Calculated properties

ordered Ga0.75Al0.25P(3 1 0) surface (P-43m, cubic) by r²SCAN => surface energy γ 1.2 J m⁻²